Computed values

Q: What does r2SCAN give for a Ga atom (bonded to 4 O; 2.49 Å from the defect) at an O vacancy holding two H (charge +2; as one H on metal and a hydroxyl; the missing O was bonded to 4 Zn; nearest metals Zn at 1.9 Å, Zn at 2.0 Å, Zn at 2.4 Å, Zn at 2.7 Å and Zn at 3.5 Å) in Ga-Zn-O in the amorphous phase (Ga:Zn at. ratio 1:5) (remark: not checked against measurements; a learned potential made the glass; without the cell's charged background, about 0.2 eV higher per unit of positive charge; with the core hole its sign may differ)?
A: The initial-state gallium 1s core-electron binding energy minus its mean value in the film without defects is 0.33 eV and the defect-induced initial-state shift in the Ga 1s binding energy of the same atom is 0.44 eV.

Q: What does r2SCAN give for a Ga atom (with a share of the trapped electrons; neighbours O at 1.90, 1.94 and 1.96 Å; nearest metal In at 2.65 Å; 4.07 Å from the defect) at interstitial H (charge -1; as a hydroxyl; nearest metals Ga at 2.3 Å, Ga at 2.4 Å, In at 2.7 Å, In at 2.8 Å and In at 3.0 Å) in amorphous 2:3:1 indium-gallium-zinc oxide (remark: not checked against measurements; a learned potential made the glass; metals trap two of the electrons, and in HSE06 such forms are almost never as stable as charge +1; includes a lasting rearrangement of the glass; without the cell's charged background, about 0.2 eV higher per unit of positive charge; with the core hole its sign may differ)?
A: The initial-state gallium 1s core-electron binding energy minus its mean value in the film without defects is 0.12 eV and the defect-induced initial-state shift in the Ga 1s binding energy of the same atom is 0.44 eV.

Task: estimate the r2SCAN result for a Ga atom (with a share of the trapped electrons; neighbours O at 1.91, 1.92, 1.99 and 2.01 Å; nearest metal Ga at 2.80 Å; 1.83 Å from the defect) at an O vacancy holding one H (charge -1; as H on metal; the missing O was bonded to 4 Ga; nearest metals Ga at 1.4 Å, Ga at 1.8 Å, Ga at 2.3 Å, Ga at 2.5 Å and Ga at 3.3 Å) in In-Ga-O in the amorphous phase (In:Ga at. ratio 1:5) (remark: not checked against measurements; a learned potential made the glass; it may ionize in a larger cell; metals trap two of the electrons, and in HSE06 such forms are almost never as stable as charge +1; without the cell's charged background, about 0.2 eV higher per unit of positive charge; with the core hole its sign may differ).
Answer: initial-state gallium 1s core-electron binding energy minus its mean value in the film without defects -0.24 eV and defect-induced initial-state shift in the Ga 1s binding energy of the same atom 0.07 eV

Q: What does r2SCAN give for a Ga atom (bonded to 4 O; 3.19 Å from the defect) at an O vacancy with one H 2.5 Å away (charge -1; as H on metal; the missing O was bonded to 3 In; the metals nearest to the vacant site are In at 1.6 Å, In at 1.9 Å, In at 2.2 Å, Ga at 3.2 Å and In at 3.5 Å) in In-Ga-O in the amorphous phase (In:Ga at. ratio 1:1) (remark: not checked against measurements; a learned potential made the glass; metals trap two of the electrons, and in HSE06 such forms are almost never as stable as charge +1; without the cell's charged background, about 0.2 eV higher per unit of positive charge; with the core hole its sign may differ)?
A: The initial-state gallium 1s core-electron binding energy minus its mean value in the film without defects is 0.24 eV and the defect-induced initial-state shift in the Ga 1s binding energy of the same atom is -0.01 eV.

Task: estimate the r2SCAN result for a Ga atom (neighbours O at 1.80, 1.81, 1.84 and 1.89 Å; nearest metal Ga at 3.13 Å; 2.36 Å from the defect) at interstitial H (charge +1; as a hydroxyl; nearest metals Ga at 2.4 Å, Zn at 2.5 Å, Zn at 2.5 Å, Ga at 2.6 Å and Ga at 2.8 Å) in Ga-Zn-O in the amorphous phase (Ga:Zn at. ratio 5:1) (remark: not checked against measurements; a learned potential made the glass; without the cell's charged background, about 0.2 eV higher per unit of positive charge; with the core hole its sign may differ).
Answer: initial-state gallium 1s core-electron binding energy minus its mean value in the film without defects -0.25 eV and defect-induced initial-state shift in the Ga 1s binding energy of the same atom 0.56 eV

Task: estimate the r2SCAN result for a Ga atom (bonded to 4 O; 3.30 Å from the defect) at an O vacancy holding two H (charge 0; as two H on metals; the missing O was bonded to 2 Ga and 1 Zn; nearest metals Ga at 1.8 Å, Ga at 2.1 Å, Zn at 2.1 Å, Ga at 3.5 Å and Zn at 3.7 Å) in amorphous Ga-Zn oxide (Ga:Zn = 1:1) (remark: not checked against measurements; a learned potential made the glass; with the core hole its sign may differ).
Answer: initial-state gallium 1s core-electron binding energy minus its mean value in the film without defects 0.56 eV and defect-induced initial-state shift in the Ga 1s binding energy of the same atom 0.04 eV

Q: What does r2SCAN give for a Ga atom (bonded to 5 O; 3.66 Å from the defect) at interstitial H (charge +1; as a hydroxyl; nearest metals In at 2.7 Å, In at 2.7 Å, In at 2.7 Å, In at 3.2 Å and In at 3.2 Å) in amorphous 10:1:1 indium-gallium-zinc oxide (remark: not checked against measurements; a learned potential made the glass; the structure isn't a minimum in HSE06; without the cell's charged background, about 0.2 eV higher per unit of positive charge; with the core hole its sign may differ)?
A: The initial-state gallium 1s core-electron binding energy minus its mean value in the film without defects is -0.30 eV and the defect-induced initial-state shift in the Ga 1s binding energy of the same atom is 0.07 eV.

Q: What does r2SCAN give for a Ga atom (bonded to 4 O; 3.76 Å from the defect) at an O vacancy holding one H (charge -1; as H on metal; the missing O was bonded to 1 Ga and 2 Zn; nearest metals Zn at 1.4 Å, Ga at 1.8 Å, Zn at 2.0 Å, Zn at 3.4 Å and In at 3.6 Å) in amorphous 1:1:4 indium-gallium-zinc oxide (remark: not checked against measurements; a learned potential made the glass; it may ionize in a larger cell; metals trap two of the electrons, and in HSE06 such forms are almost never as stable as charge +1; without the cell's charged background, about 0.2 eV higher per unit of positive charge; with the core hole its sign may differ)?
A: The initial-state gallium 1s core-electron binding energy minus its mean value in the film without defects is -0.39 eV and the defect-induced initial-state shift in the Ga 1s binding energy of the same atom is -0.05 eV.